Simulation summary

Task: estimate the r2SCAN+rVV10 result for wurtzite AlN alloyed with Sr and Ti at 12.5% and 12.5% of the cation sites, respectively (single-domain, fully relaxed Al₃₆Sr₆Ti₆N₄₈ supercell, one special quasi-random structure) (remark: not checked against measurements).
Answer: piezoelectric constant e33 1.27 C/m², piezoelectric constant e31 -0.44 C/m², piezoelectric constant e15 -0.33 C/m² and piezoelectric constant e31,f of a clamped film -0.93 C/m²

Q: What does r2SCAN+rVV10 give for polar orthorhombic (Pca21) HfO2 with Ta on 3.12% of the cation sites and N on 1.56% of the anion sites (stress-free, one quasi-random Hf31TaO63N cell, single domain, axis 1 the long one and 3 along the polarization as counted from fluorite) (remark: not checked against measurements)?
A: The piezoelectric constant e33 is -1.36 C/m², the piezoelectric constant e31 is -1.69 C/m², the piezoelectric constant e32 is -1.49 C/m², the piezoelectric constant e15 is -0.26 C/m² and the piezoelectric constant e24 is 0.67 C/m².

Task: estimate the PBEsol result for wurtzite ZnO alloyed with Li and Al at 8.33% and 8.33% of the cation sites, respectively (single-domain, fully relaxed Zn₄₀Li₄Al₄O₄₈ supercell, one special quasi-random structure) (remark: not checked against measurements).
Answer: piezoelectric constant e33 1.17 C/m², piezoelectric constant e31 -0.64 C/m², piezoelectric constant e15 -0.46 C/m² and piezoelectric constant e31,f of a clamped film -1.23 C/m²

Task: estimate the r2SCAN+rVV10 result for polar o-ZrO₂ co-doped on the cation sublattice with In (12.5%) and Nb (12.5%) (stress-free, one Zr₂₄In₄Nb₄O₆₄ SQS, monodomain, 1 = long axis, 3 = polarization direction with fluorite as the nonpolar reference) (remark: not checked against measurements).
Answer: piezoelectric constant e33 -1.93 C/m², piezoelectric constant e31 -2.74 C/m², piezoelectric constant e32 -2.15 C/m², piezoelectric constant e15 -0.39 C/m² and piezoelectric constant e24 0.73 C/m²